PET-OMAD-S (machine-learned potential) run on cubic CsRbW4O12 [#216] (remark: doubtful: the cell and its end members may not have kept one structure) finished: enthalpy of mixing ΔH_mix from the Fd-3m end members CsW2O6 and RbW2O6 = -0.081 meV/atom